According to DFT-LDA, Nb2Te2Se in #12 has a density of 7.97 g/cm³, an energy relative to the most stable decomposition products of 12 meV/atom and an electronic DOS g(EF) of 0.30 per eV per atom.
At the isotropic Eliashberg theory in r²SCAN level, Ba3Nb2O7 in I4/mmm shows an isotropic Eliashberg Tc (r2SCAN, SOC-corrected where applicable) of 0.0 K.
At the r²SCAN+rVV10 level, LaVGe3 in P63/mmc shows an average C_abs/V of a small sphere in water (λ = 400–700 nm) of 8.7 μm² per μm³.
According to r²SCAN+rVV10, Mg5Sn2 in P42/mnm has a magnetic moment per atom of 0.0 μ_B/atom.
At the r2SCAN meta-GGA level, Ti4CO in #109 shows a r2SCAN resistivity of a square wire of width 8 nm at 300 K, including any spin-orbit correction of 33.1 μΩ·cm, a Drude relaxation time at 300 K (r2SCAN, with any spin-orbit correction) of 17.7 fs, an electrical resistivity due to phonon scattering at 77 K in the Ziman approximation, using r2SCAN with any correction for spin-orbit interaction of 2.73 μΩ·cm, an unscreened plasma frequency (r2SCAN, spin-orbit corrected where applicable) of 2.72 eV, a (1/ρ)(dρ/dT) of the phonon-limited resistivity at 300 K in r2SCAN with any SOC correction of 0.444 % per K and a resistivity anisotropy ρ_max/ρ_min (r2SCAN, with any spin-orbit correction) of 2.32.
According to r2SCAN meta-GGA, the (210) surface of Nb4NiGe in #124 (no spin) has a specific surface energy of 2.7 J m-2.
According to r2SCAN meta-GGA, Ti2InN MAX phase has a r2SCAN resistivity of a square wire of width 8 nm at 300 K, including any spin-orbit correction of 54.5 μΩ·cm, a Drude relaxation time at 300 K (r2SCAN, with any spin-orbit correction) of 12.6 fs, an electrical resistivity due to phonon scattering at 77 K in the Ziman approximation, using r2SCAN with any correction for spin-orbit interaction of 2.89 μΩ·cm, an unscreened plasma frequency (r2SCAN, spin-orbit corrected where applicable) of 3.40 eV, a (1/ρ)(dρ/dT) of the phonon-limited resistivity at 300 K in r2SCAN with any SOC correction of 0.424 % per K and an electrical resistivity anisotropy ratio (max/min) of 1.09.
According to HSE06 hybrid DFT, Zn2GeS4 in I-42m has a theoretical minimum direct band gap of 3.60 eV, a density of 3.63 g/cm³ and an energy relative to the most stable decomposition products of 17 meV/atom.